DFT results

exchange reaction NbI₅(g) + SiH(CH₃)₃(g) → NbHI₄(g) + SiI(CH₃)₃(g) | ωB97X-D3(BJ) | singlet TS entropy relative to isolated reactants (T = 298 K, p = 1 bar): -188.2 J/(mol K) | change in zero-point energy on going from the free reactants to the singlet transition state: 3.1 kJ/mol
the gas-phase protolysis Si(OCH3)4 + HI → SiI(OCH3)3 + CH3OH | ωB97X-D3(BJ) | singlet TS entropy relative to isolated reactants (T = 298 K, p = 1 bar): -169.4 J/(mol K) | change in zero-point energy on going from the free reactants to the singlet transition state: 19.8 kJ/mol